Computed values

Formula	Symmetry	Method	Formation energy [eV per atom]
HgMg3Cd4S4Se4	P3m1	DFT (PBEsol)	-0.80